First-principles data

According to DD-r2SCANH, MnAlF₅ in #71 (+2.4% biaxial strain in the (100) plane) has a maximum atom-resolved spin moment of 4.522 μ_B. Measurements on unstrained MnAlF5 (phase not stated) find an ordered moment of 4.05 μB (for Mn, 1.2 K).
According to rev-vdW-DF2, LiTlO in R-3m (remark: doubtful) has a hole effective mass (harmonic mean over directions) of 1.007 m0.
According to r2SCAN+D3(BJ)-ATM, FrRb2TaO4 in I-42m (+2% biaxial strain in the (001) plane, other dimensions held) (remark: without LO-TO splitting) has an ω_max(Γ) of 825 1/cm.
At the PBEsol level, half-Heusler HfIrAs (remark: without LO-TO splitting) shows an ω_max(Γ) of 179 1/cm.
According to HSE06, CsRb₂Au₃ in #123 has a theoretical direct band gap of 1.756 eV.
According to r2SCAN, CuCdGaS3 in Cm (+1.5% biaxial strain in the (001) plane) has a theoretical band gap of 0.52 eV.
At the LMBJ level, CdB₂O₄ in #66 (+1.6% uniaxial strain along [100], other dimensions held) shows a theoretical band gap of 6.01 eV.
At the HSE06 level, InAl₂NAs₂ in #44 (-1.5% biaxial strain in the (100) plane) shows a longest N–neighbour distance in the first coordination sphere of 1.855 Å and an out-of-plane strain normal to (100) of 1.042 %.